Calculated properties

At the HSE06 hybrid DFT level, cubic MgNiCuSn (F-43m) shows a volume of 15.1 Å³/atom.
At the r2SCAN meta-GGA level, Np4Zr5C5N4 (I4/mmm) shows a volume of 13.9 Å³/atom.
At the r2SCAN+rVV10 level, La4Pd2I3 (P-3m1) shows a volume of 34.2 Å³/atom.
At the r2SCAN meta-GGA level, monoclinic CaRhO3 (P2_1/m) shows a volume of 11.2 Å³/atom.
According to r2SCAN meta-GGA, orthorhombic Cs2LiAlAs2 (Ibam) has a volume of 29.4 Å³/atom.
According to HSEsol, orthorhombic CsZn2AlTe4 (C222_1) has a volume of 31.9 Å³/atom.
At the r2SCAN meta-GGA level, orthorhombic Zn8In2O11 (Immm) shows a volume of 11.8 Å³/atom.
According to B3LYP, trigonal PtAu18Al18S35 (P3m1) has a volume of 20.4 Å³/atom.
At the r2SCAN meta-GGA level, hexagonal AuHf3N2 (P6_3/mmc) shows a volume of 14.4 Å³/atom.
At the r2SCAN+rVV10 level, monoclinic Mg2SnSiP4 (Pc) shows a volume of 22.8 Å³/atom.
At the HSE06 hybrid DFT level, Ti3SnO8 (Immm) shows a volume of 10.7 Å³/atom.
At the r2SCAN meta-GGA level, Bi24O37 (P1) shows a volume of 17.1 Å³/atom.